First-principles data

Q: What does DFT-PBEsol give for V2PdPtGe2 in Pmc21 (remark: not the ground state)?
A: The total magnetic moment per atom is 0.3 Bohr magnetons per atom.

Q: What does BEEF-vdW give for the Fe-Pt-Ag compound Fe4Pt3Ag2 in C2/m, no. 12?
A: The total magnetic moment per atom is 1.4 Bohr magnetons per atom.

Task: estimate the DFT-HSE06 result for the Li-Pt-Ni-Pd compound LiPt4Ni2Pd2 in Imm2, no. 44.
Answer: total magnetic moment per atom 0.4 Bohr magnetons per atom

Task: estimate the DFT-PBEsol result for vanadium chromium gallium oxide (VCr2GaO6) in R3, no. 146 (remark: not the ground state).
Answer: total magnetic moment per atom 0.8 Bohr magnetons per atom

Q: What does DFT-PBEsol give for the Rh-Ni compound Rh5Ni2 in I4/mmm, no. 139 (at a pressure of 2 GPa)?
A: The total magnetic moment per atom is 0.1 Bohr magnetons per atom.

Q: What does DFT (LDA) give for MnNb2S4Se2 in P3m1, no. 156 (magnetic ordering: ferromagnetic)?
A: The total magnetic moment per atom is 0.2 Bohr magnetons per atom.

Task: estimate the DFT-r2SCAN result for ordered FeCu2Al2.5In1.5 in C2, no. 5.
Answer: total magnetic moment per atom 0.3 Bohr magnetons per atom

Q: What does DFT-r2SCAN give for yttrium iron ruthenium germanide (Y2Fe3RuGe4) in C222, no. 21?
A: The total magnetic moment per atom is 0.6 Bohr magnetons per atom.

Q: What does DFT (LDA) give for FeRhPtNi in Pmmm?
A: The total magnetic moment per atom is 1.2 Bohr magnetons per atom.

Task: estimate the DFT-HSE06 result for the Gd-Al compound Gd3Al in P4mm, no. 99 (remark: not the ground state).
Answer: total magnetic moment per atom 0.0 Bohr magnetons per atom

Q: What does DFT-r2SCAN give for the Mn-Ni compound MnNi3 in Pmmn, no. 59?
A: The total magnetic moment per atom is 1.4 Bohr magnetons per atom.
In experiments on MnNi3 (Cu3Au type, Pm-3m), the saturation moment per atom is 1.1 μB (0 K, ordered).

Task: estimate the DFT-PBEsol result for Ba2Mn3O5 in Immm.
Answer: total magnetic moment per atom 1.3 Bohr magnetons per atom